Simulation summary

antiphase boundary on (0 1 1) with displacement vector 1/2[1 0 0] in fluorite NiSi2 by r²SCAN (remark: not checked against measurements) → antiphase domain boundary energy 1.129 J/m2